formula  system  functional  remark  result
AlN:B,Lu (16.7 and 16.7 cat%, respectively), layered hexagonal structure with the layers fixed flat  fully relaxed, single Al₃₂B₈Lu₈N₄₈ SQS  LDA  not checked against measurements  a-axis lattice parameter 3.271 Å; c-axis lattice parameter 4.470 Å
perovskite CaTiO3 with 1 Nd for Ca and 1 Al for Ti in 8 formula units  one quasi-random cell, stress-free, space group P1, pseudocubic axes a ≤ b ≤ c  LDA  not checked against measurements  cell length a 3.758 Å; length of lattice vector b 3.764 Å; c-axis lattice constant 3.772 Å; volume per formula unit 53.35 Å^3
B1-phase GaN with Li occupying 16.7% and Nb occupying 16.7% of cation sites  fully relaxed, single Ga₃₂Li₈Nb₈N₄₈ SQS  r²SCAN  not checked against measurements  a-axis lattice parameter 4.283 Å
B1-phase ZnO with Sn occupying 4.17% of the cation sites and 4.17% of the cation sites vacant for charge compensation  fully relaxed, single Zn₄₄Sn₂O₄₈ SQS  r²SCAN+rVV10  not checked against measurements  a-axis lattice parameter 4.267 Å
Pca2₁ ZrO₂ with 12.5% Ho on cation sites, compensated by vacancies on 3.12% of O sites  fully relaxed, single Zr₂₈Ho₄O₆₂ SQS  r²SCAN  not checked against measurements; a more distorted form of the stress-free polar phase is lower  a-axis lattice parameter 5.299 Å; unit-cell dimension along the b axis 5.112 Å; c-axis lattice parameter 5.165 Å
Pca2₁ HfO₂ with 6.25% Lu on cation sites, compensated by vacancies on 1.56% of O sites  (111) film, equibiaxial strain -2%, one SQS realization, cell contents Hf₃₀Lu₂O₆₃  GGA-PBEsol  not checked against measurements  a-axis lattice parameter 5.186 Å; unit-cell dimension along the b axis 4.992 Å; c-axis lattice parameter 5.044 Å
(111)-oriented rock-salt MgO/ZnO superlattice  (m, n) = (1, 1) cation planes, stress σ = 0, SG R3̄m, pc axes a ≤ b ≤ c  LDA  not checked against measurements  cell length a 4.189 Å; length of lattice vector b 4.189 Å; c-axis lattice constant 4.189 Å; volume per formula unit 18.38 Å^3; largest departure of a unit-cell angle from 90° 0.3 °
Hf/C co-substituted zinc-blende AlN with cation-site Hf and anion-site C fractions of 2.08% and 2.08% respectively  fully relaxed, single Al₄₇HfCN₄₇ SQS  r²SCAN  not checked against measurements  a-axis lattice parameter 4.387 Å